compound	system	functional	remark	result
clean 2×2-reconstructed AlN(0001) with aluminum adatoms	reaction NH2N(CH3)2(g) → NH2* + N(CH3)2* (dissociative adsorption; NH2 goes to the Al rest atom and N(CH3)2 to the Al adatom) at an adatom and the nearest rest atom (bare Al and bare Al), 1.00 nm² cell	transition-state theory on rev-vdW-DF2//r2SCAN+rVV10	r2SCAN+rVV10 missed its lab check on barriers	log_10 k(1100 °C) for barrier crossing by the adsorbed reactant (k in s⁻¹) 11.9; log_10 k(1350 °C) for barrier crossing by the adsorbed reactant (k in s⁻¹) 12.1; log_10 k(1600 °C) for barrier crossing by the adsorbed reactant (k in s⁻¹) 12.3
amorphous form of Ga2O3	O atom (bonded to 3 Ga; 3.91 Å from the defect) at interstitial H (charge +1; as a hydroxyl; nearest metals Ga at 2.4 Å, Ga at 2.4 Å, Ga at 2.6 Å, Ga at 2.7 Å and Ga at 3.4 Å)	r2SCAN meta-GGA	not checked against measurements; a learned potential made the glass; without the cell's charged background, about 0.2 eV higher per unit of positive charge; with the core hole its sign may differ	ΔE_B(O 1s, initial state) with respect to the pristine-film O average 0.12 eV; O 1s binding energy shift in the initial-state approximation, relative to the same atom without the defect 0.06 eV